Calculations on the reaction H* + H* → H2(g) (recombinative desorption) at neighbouring atoms of two dimers in one row (Ge-H and Sn-H) on Ge(001) surface with a 2×1 surface unit cell and H termination (surface supercell of 2.56 nm²) with HSE06-D3(BJ)//r2SCAN+rVV10 (remark: not checked against measurements) yield an energy of reaction to the separated products of 1.25 eV, a ΔE$_{rxn}$ (adsorbed products, before desorption) of 1.15 eV and an energy required to desorb the gaseous product of 0.10 eV. Calculations on the Al(C$_2$H$_5$)Br$_2$* → AlBr$_2$* + C$_2$H$_5$* step on Al-terminated D0₂₃ ZrAl$_3$(110) with rev-vdW-DF2 (remark: this method puts whole depositions too far uphill) yield a reaction energy with each species adsorbed separately of 0.23 eV. Calculations on decomposition of adsorbed CH$_3$CO to adsorbed CH$_3$ and adsorbed CO on Rh(111) with 11.9 preadsorbed O atoms per nm² (A = 1.01 nm²) with optB88-vdW//rev-vdW-DF2 (remark: not checked against measurements) yield a reaction energy with each species adsorbed separately of -0.37 eV. With PBE0-D3(BJ) on r2SCAN+rVV10 geometries, we obtain for the reaction Sr-O + NH3 → Sr-NH2 + H-O of one molecule with one Sr-O bond in SrTiO$_3$ with an amorphous structure (one site picked for a low TS, d(Sr–O) = 2.54 Å, CN(attacked Sr) = 6 O, CN(leaving O) = 1 Ti + 3 Sr, angles to the bond at O = 98°, 109°, 133°) (remark: the same calculation in r2SCAN+rVV10 missed its lab check on reaction energies; a learned potential made the glass; other bonds change too; the search is unsure in glasses with a metal; the attacked bond doesn't fully break) a Δ$_r$E relative to the infinitely separated molecule and glass, negative if exoergic of 0.05 eV. Calculations on the etch step (*N)3SiF + HCl(g) → (*N)2SiClF + *NH (HCl breaking the Si-N back bond) on a-Si$_3$N$_4$ (NH$_2$ areal density = 4.3 nm⁻², NH areal density = 4.3 nm⁻²) (attack on the 1.74 Å bond of the Si with pre-reaction bonds to F (1.61 Å) and N (1.74, 1.74, 1.75 Å), in a cell of 1.16 nm²) with rev-vdW-DF2//r2SCAN+rVV10 (remark: not checked against measurements; its edge-sharing tetrahedra may be unusually reactive; one patch of a glass that a learned potential made; one site of one small amorphous model; the surface is metastable, as it has a lower form) yield an E$_{rxn}$ (product minus isolated reactants) of -0.42 eV. Calculations on the reaction Si-CH3 + CH3OH → Si-OCH3 + CH4 of one molecule with one Si-CH3 bond in amorphous porous organosilicate (SiCOH) with a 2:3 molar ratio of methyl groups to silicon (Si$_{27}$C$_{18}$O$_{45}$H$_{54}$ structural model) (search over bonds of this kind, lowest result) with rev-vdW-DF2 on r2SCAN+rVV10 geometries (remark: the same calculation in r2SCAN+rVV10 missed its lab check on reaction energies; the glass is a bond-switching model) yield an energy of reaction (referenced to the free gas and pristine glass, with the byproduct desorbed to the gas phase, negative when favorable) of -1.18 eV. With rev-vdW-DF2//r2SCAN+rVV10, we obtain for the etch step (*Si)(*SiH)SiF2 + F2(g) → (*SiH)SiF3 + *SiF (F2 breaking the Si-Si back bond; once the site has reacted with 1 HF) on (110)-oriented silicon in which every top surface atom carries one H atom (in-plane cell area of 1.25 nm²) (remark: not checked against measurements) an E$_{rxn}$ (product minus isolated reactants) of -8.12 eV. With r2SCAN+rVV10//rev-vdW-DF2, we obtain for the reaction ScCp2Cl* → Sc(cyclo[CCHCHCHCH])CpCl* + H* on Sc/Si-terminated ScSi(010) (axes c < a < b) (remark: this method puts whole depositions too far uphill) a reaction energy with each species adsorbed separately of -0.61 eV. Calculations on the reaction C=C + HCl → C(Cl)-CH of one molecule with one C=C bond in a-C:H network whose H atomic fraction is 36% (represented by C$_{96}$H$_{54}$) (at one 1.37 Å bond picked for a low product, with the attacked C bonded to 1 H and 2 C, and the double bond's other C to 3 C at angles of 108° and 127° to the bond) with PBE0-D3(BJ) on r2SCAN+rVV10 geometries (remark: the same calculation in r2SCAN+rVV10 missed its lab check on reaction energies; the glass is a bond-switching model) yield a Δ$_r$E relative to the infinitely separated molecule and glass, negative if exoergic of -1.70 eV. With r2SCAN+rVV10, we obtain for the reaction Y-O + NH3 → Y-NH2 + H-O of one molecule with one Y-O bond in Y$_2$Si$_2$O$_7$ with an amorphous structure (search over bonds of this kind, lowest result) (remark: this method missed its lab check on reaction energies; a learned potential made the glass; the search is unsure in glasses with a metal; the attacked bond doesn't fully break) a Δ$_r$E relative to the infinitely separated molecule and glass, negative if exoergic of -0.60 eV. With optB88-vdW//rev-vdW-DF2, we obtain for the dissociation of adsorbed CH$_2$NC(CH$_3$)NCH into adsorbed CHNC(CH$_3$)NCH and H on the Al/Ru-terminated RuAl(110) surface (remark: not checked against measurements) a reaction energy with each species adsorbed separately of -0.21 eV. Calculations on the ligand transfer F* + Sn(acac)2 → acac* + SnF(acac), which hands acac to the added Zr atom (originally bonded to 6 F) on (100) surface of β-ZrF$_4$ with one ZrF$_4$ unit added (cell area 1.54 nm²) with rev-vdW-DF2//r2SCAN+rVV10 (remark: not checked against measurements) yield a reaction energy from the separated reactants to the separated products, in the surface's lowest form found of -0.97 eV. Calculations on the etch step *Ni + *I → NiI(g) (the Ni is an adatom, and takes I from the terrace) on Ni(111) with 1.2 I/nm² on the terrace (cell area 0.83 nm²) with r2SCAN+rVV10 (remark: not checked against measurements) yield a surface reaction energy before product desorption of 0.06 eV and a reaction energy to the most stable adsorbed product state found of -0.05 eV. Calculations on CH$_3$O_ads → HCHO_ads + H_ads on aluminum-terminated Ni$_2$Al$_3$(10$\bar{1}$1) with optB88-vdW//rev-vdW-DF2 (remark: not checked against measurements) yield a reaction energy with each species adsorbed separately of 0.05 eV. Calculations on the reaction Me* + H* → CH4 (ligand's removal by adsorbed hydrogen; following CH4 → Me* + H*) on pristine Pt(111) surface (surface supercell of 1.07 nm²) with rev-vdW-DF2//r2SCAN+rVV10 (remark: not checked against measurements; its electronic state is in doubt) yield an energy of reaction to the separated products of 0.23 eV, a ΔE$_{rxn}$ (adsorbed products, before desorption) of 0.08 eV and an energy required to desorb the gaseous product of 0.14 eV. With optB88-vdW//rev-vdW-DF2, we obtain for Si$_3$H$_8$* ⟶ SiH$_3$SiH$_2$* + SiH$_3$* on Ni/Si-terminated NiSi(111) with a CH$_2$CHCH$_2$ areal density of 1.7 per nm² (A = 1.16 nm²) (remark: not checked against measurements) a reaction energy with each species adsorbed separately of -1.26 eV.